monoclinic BaMg3SnN4 [Cm]
functional: DFT (PBEsol)
remark: doubtful
static dielectric constant: 19.5

hexagonal ZnTiO3, -1.2% equibiaxial strain in (0001)
functional: DFT (PBEsol)
static dielectric constant: 24.4
experimental value: unstrained ZnTiO3 (R-3): static permittivity = 21 (ceramic, at microwave frequency)

rhombohedral MgZn4S2Se3 [R3m]
functional: DFT (PBEsol)
static dielectric constant: 9.3

cubic Ba6HfO8 [Fm-3m], at 2 GPa
functional: r2SCAN meta-GGA
static dielectric constant: 21.1

NaScRuH6 [F-43m]
functional: DFT (PBEsol)
static dielectric constant: 17.3

KLaGeF6 [P3]
functional: r2SCAN meta-GGA
static dielectric constant: 10.6

orthorhombic GaAlSb2 [Pmm2]
functional: r2SCAN meta-GGA
remark: doubtful
static dielectric constant: 13.7

tetragonal LaNbSe4 [I41/a]
functional: r2SCAN meta-GGA
remark: doubtful
static dielectric constant: 23.6